{"formula": "1T-ZrTe2", "sg": "P-3m1", "xc": "DFT (PBE)", "volume per atom [Å3/atom]": 32.2}